## reaction Ir(EtCp)(cod)* → Ir(cyclo[CCH2CH2CHCHCH2CH2CH])(EtCp)* + H* on Ir(111) precovered with 1.2 (EtCp) per nm², 1.61 nm² cell, cod: 1,5-cyclooctadiene
r2SCAN+rVV10//rev-vdW-DF2 results
remark: the same calculation in rev-vdW-DF2 missed its lab check on clean surfaces' barriers; any barrier to entering the layer is left out
transition-state energy referenced to the vapour-phase reactant: -1.01 eV

## O-doped InP (F-43m, 6.25% of P sites substituted, 1.2×10²¹ cm⁻³), periodic doping, neutral charge state, lattice vectors held at pristine r2SCAN+rVV10 values, SOC off
r²SCAN results
remark: not checked against measurements; its carriers are neither clearly free nor bound
ΔE_VBM (doped minus undoped, host cores aligned): -0.121 eV
VBM spectral weight: 87 %
O contribution to the valence band maximum: 1.8 %

## surface reaction Si2H6* + Cl* → SiH3SiH2* + HCl* on the Si-terminated (112) surface of tetragonal WSi2
optB88-vdW//rev-vdW-DF2 results
remark: the same calculation in rev-vdW-DF2 missed its lab check; a lower path, on which other bonds change too, may exist
barrier height from the separately adsorbed reactants: 1.50 eV

## AbA BcB-stacked Janus bilayer WSSe (Se-W-S/S-W-Se), anion positions in capital letters, lowest atomic plane first
HSE06 on r2SCAN+rVV10 geometries results
remark: not checked against measurements
valence band maximum at the Γ point with respect to the top-surface vacuum level: -4.971 eV
layer 1 character of the valence-band maximum (bottom layer = 1): 48 %
layer 2 character of the valence-band maximum (bottom layer = 1): 52 %
EC(K) − E_vac,top: -3.320 eV
layer-projected weight of the conduction band minimum (CBM) on layer 1 from the bottom: 100 %
layer-projected weight of the conduction band minimum (CBM) on layer 2 from the bottom: 0.00 %

## amorphous form of InGaZnO4, O atom (bonded to 2 In, 1 Ga and 1 Zn; 2.61 Å from the defect) at an O vacancy holding one H (charge -1; as H on metal; the missing O was bonded to 3 In and 1 Ga; nearest metals In at 1.6 Å, In at 1.8 Å, In at 2.2 Å, Zn at 3.5 Å and Ga at 3.6 Å)
LAK on r2SCAN geometries results
remark: such values missed their lab check; a learned potential made the glass; metals trap two of the electrons, and in HSE06 such forms are almost never as stable as charge +1
C_Q(¹⁷O): -0.90 MHz

## SiH3OC(CH3)(CHC(CH3)(O))* → acac* + SiH3* on the Si-terminated PtSi(011) surface (b < a < c), acac: acetylacetonate
harmonic transition-state theory on r2SCAN+rVV10//rev-vdW-DF2 results
remark: the same calculation in rev-vdW-DF2 missed its lab check on barriers; the saddle is mainly another motion than the bond's breaking
lg(k_rev/s⁻¹) at 300 °C, site-normalised, unit coverages: -2.3
log10 of the reactive sticking coefficient at 300 °C: 0.0

## B-doped polar orthorhombic HfO2 (Pca2₁) with B on 12.5% of cation sites and charge-compensating vacancies on 3.12% of O sites, fully relaxed, one Hf28B4O62 special quasirandom structure (SQS), single-domain, x_1 along the long axis and x_3 along P, with P referenced to fluorite
r2SCAN+rVV10 results
remark: not checked against measurements
stiffness tensor element c11: 321 GPa
stiffness tensor element c22: 318 GPa
stiffness tensor element c33: 364 GPa
stiffness tensor element c23: 104 GPa
stiffness tensor element c13: 103 GPa
stiffness tensor element c12: 106 GPa

## reaction of [Cu(NH3)5]²⁺ with NH3 in water to give [Cu(NH3)6]²⁺
ωB97M-V/C-PCM//B3LYP-D4 with no outer waters results
remark: the same calculation in ωB97M-V/SMD missed its lab check
log10 of the association constant at 25 °C: -1.8

## ion-pair production in the gas phase (e + WHF2 → WHF⁺ + F⁻ + e)
PBE0-D3(BJ)//ωB97X-D3(BJ) results
remark: not checked against measurements; a ground state's spin is unsure
thermodynamic energy threshold E_thr at 0 K: 10.88 eV

## amorphous 2:1:2 indium-gallium-zinc oxide, O atom (bonded to 1 Ga and 3 Zn; 3.50 Å from the defect) at interstitial H (charge -1; as H on metal; nearest metals Zn at 1.6 Å, Zn at 1.7 Å, Ga at 2.8 Å, Zn at 3.3 Å and Ga at 3.3 Å)
r²SCAN results
remark: such values missed their lab check; a learned potential made the glass; usually not the lowest form at this charge
C_Q(¹⁷O): 4.00 MHz
η (EFG): 0.36

## one Cr atom on free-standing monolayer 1T-PtS2 with one S vacancy in the upper face, where it lands from below
r2SCAN+rVV10 results
Cr Bader charge: 1.09 e
Hirshfeld atomic spin moment, Cr: 3.87 μ_B
total magnetisation: 4 μ_B
minimum Cr–S separation: 2.25 Å
minimum Cr–Pt separation: 2.56 Å

## the gas-phase ligand exchange GeH4 + AlCl3 → GeH3Cl + AlHCl2
ωB97M-V//ωB97X-D3(BJ) results
remark: not checked against measurements
singlet TS enthalpy relative to isolated reactants (T = 298 K): 79.2 kJ/mol

## thermal ALD of RhSi on Si-terminated MnP-type RhSi(011) (axes b < a < c) from Rh(CH2CHCH2)3, then SiH2Cl2, doses: 10 Pa for 2 s then 100 Pa for 10 s, with 5 s purges
a mean-field microkinetic model on r2SCAN+rVV10//rev-vdW-DF2 (worse than guessing on published processes) results
remark: this model missed its lab check; growth from the precursor alone may be false; the precursor already loosens a ligand as it lands; the model has no sink for the precursor's carbon, so any that stays limits growth; some by-products' volatility is assumed; no growth of RhSi, with solid C favoured; that may be false, as this functional puts deposition too far uphill; not yet steady
net Rh growth per cycle at 100 °C: 0.021 atoms/nm²
net Si growth per cycle at 100 °C: 0.015 atoms/nm²
net Rh growth per cycle at 200 °C: 0.053 atoms/nm²
net Si growth per cycle at 200 °C: 0.040 atoms/nm²

## Ca-Ta co-doped wurtzite AlN with 16.7% Ca and 8.33% Ta on the cation sites, 0 GPa, Al36Ca8Ta4N48 quasirandom supercell, single configuration, one polar domain
r²SCAN results
remark: not checked against measurements
stiffness tensor element c11: 288 GPa
stiffness tensor element c12: 123 GPa
stiffness tensor element c13: 110 GPa
stiffness tensor element c33: 250 GPa
stiffness tensor element c44: 84 GPa

## Si2 Ti1 (Fddd), freestanding 0.64 nm (001) film, a < b < c setting, 3 atomic planes, ordered H adatoms on the top face, coverage 5.1 nm⁻²
PBEsol on rescaled r2SCAN geometries results
remark: this method missed its lab check on elements' work functions
average work function of the top and bottom surfaces: 4.03 eV

## the gas-phase reaction WCl5 + cyclo[NHSiH2NHSiH2] → W(NHSiH2NHSiH2Cl)Cl4, second reactant: a molecular model of a silazane ring of two Si; surface modeled: silicon nitride
ωB97X-D3(BJ) results
internuclear separation of the reacting W–Cl bond in the first reactant: 2.30 Å
W–Cl Mayer bond order in the first reactant (reacting bond): 1.10
Hirshfeld charge of W in the first reactant: 0.51 e